Calculated properties

| Crystal | Symmetry | System | Method | Result |
|---|---|---|---|---|
| AuTl<sub>5</sub>Te<sub>2</sub> | I4/mcm, No. 140 | treated as non-magnetic | r²SCAN | atomic volume 31.9 Å³/atom |
| Mn<sub>4</sub>Rh<sub>3</sub>Te<sub>4</sub> | I-42m, No. 121 | - | r2SCAN+rVV10 | total magnetic moment per atom 1.55 μB/atom |
| KCaBi | P4/nmm, No. 129 | - | the Wannier-Mott model (on r2SCAN's masses and permittivity) | theoretical exciton binding energy E<sub>b</sub> accounted for in the optical band gap 0.06 eV |
| U<sub>2</sub>BC | P2<sub>1</sub>/m, No. 11 | - | r²SCAN | density ρ 14.47 g cm⁻³; decomposition energy (negative if stable) 205 meV per atom; energy of cohesion 6.38 eV per atom; DOS at E<sub>F</sub> 0.96 per eV per atom |
| BiPtBr | F-43m, No. 216 | - | r2SCAN+rVV10 | E<sub>form</sub> -0.35 eV per atom |
| Cu<sub>3</sub>Be<sub>2</sub>B<sub>2</sub>S<sub>7</sub> | C2, No. 5 | - | PBE | density ρ 3.63 g cm⁻³; decomposition energy (negative if stable) 3 meV per atom; energy of cohesion 4.24 eV per atom; DOS at E<sub>F</sub> 0.45 per eV per atom |
| CuNiGa<sub>4</sub>S<sub>8</sub> | P1, No. 1 | - | r²SCAN | theoretical bandgap 0.33 eV |
| Lu<sub>3</sub>Tl<sub>5</sub> | Cmcm, No. 63 | - | r²SCAN | density ρ 12.58 g cm⁻³; decomposition energy (negative if stable) 11 meV per atom; energy of cohesion 3.17 eV per atom; DOS at E<sub>F</sub> 0.47 per eV per atom |
| FrCuCl<sub>3</sub> | C2/c, No. 15 | - | r2SCAN+rVV10 | atomic volume 27.2 Å³/atom |
| In<sub>2</sub>AlP<sub>3</sub> | Cmc2<sub>1</sub>, No. 36 | - | HSEsol | total magnetic moment per atom 0.00 μB/atom |
| CaBi2XeO4 | P4/mmm | - | r2SCAN+rVV10 | atomic volume 20.9 Å³/atom |
| LiFeF4 | P-421m | - | PBE+U | maximum local magnetic moment 3.94 μ_B; J<sub>s</sub> 0.00 T; FM stabilisation energy against the most favourable competing order -62 meV per magnetic atom |
| Pb<sub>2</sub>CdF<sub>6</sub> | P31c, No. 159 | - | HSE06 | theoretical smallest valence-to-conduction band separation at the same k-point 5.90 eV |
| Y<sub>2</sub>ZnO<sub>2</sub>Cl<sub>4</sub> | P-4m2, No. 115 | - | r2SCAN+rVV10 | G 24 GPa; E 60 GPa |
| half-Heusler ScPtSb | - | - | r²SCAN | G 60.3 GPa; E 156 GPa |
| LaAl(BO<sub>3</sub>)<sub>2</sub> | R-3, No. 148 | - | r²SCAN | atomic volume 10.5 Å³/atom |